Computed values

Compound, Space group, System, Method, Result
Cd4SeTe3, Pmm2, "-4.5% biaxial strain in the (100) plane, other dimensions held", HSE06@PBE, computed electronic band gap 1.37 eV
V6SiAs, "Pm-3, No. 200", -, GGA-PBE, ΔHf -0.46 eV/atom